When Ga3Ge2RuSc3 [P-62m] is calculated with PBEsol, the lowest optical phonon frequency at Γ (imaginary shown as negative) is 109.6 cm⁻¹, the e-ph resistivity at room temperature (I ∥ ab) is 56.79 μΩ·cm, the e-ph resistivity at room temperature (I ∥ c) is 36.28 μΩ·cm, the total EPC strength λ is 0.239 and the conduction-electron mean free path at room temperature is 7.161 nm. We ran PBEsol on Ca3OSi [Imma] ((001) plane strained biaxially by -2%) and found that its lowest optical phonon frequency at Γ (imaginary shown as negative) is 28.12 cm⁻¹. We ran r2SCAN on zinc-blende AsGa (uniaxially strained by +1.2% along [111]) and found that its lowest optical phonon frequency at Γ (imaginary shown as negative) is 261.2 cm⁻¹. We ran PET-OMat-S (machine-learned potential) on Ag2Co3Ni [C2/m] and found that its lowest optical phonon frequency at Γ (imaginary shown as negative) is 87.50 cm⁻¹. We ran PET-OMat-S (machine-learned potential) on Ge3NiSe2Te2 [Cm] (lattice fixed to that of SnGe3Se2Te2) and found that its lowest optical phonon frequency at Γ (imaginary shown as negative) is -25.20 cm⁻¹. When AlGeNi [F-43m] (at 8 GPa) is calculated with PBEsol, the lowest optical phonon frequency at Γ (imaginary shown as negative) is 237.4 cm⁻¹. When BrCl3Zr [Pmn2_1] (lattice fixed to that of SnCl3Br) is calculated with rVV10, the lowest optical phonon frequency at Γ (imaginary shown as negative) is 38.70 cm⁻¹. When Cd2MgZn3Se6 [P1] is calculated with r2SCAN, the lowest optical phonon frequency at Γ (imaginary shown as negative) is 43.80 cm⁻¹, the relative permittivity εr (electronic contribution, averaged over directions) is 6.020 and the mean long-wavelength refractive index is 2.454.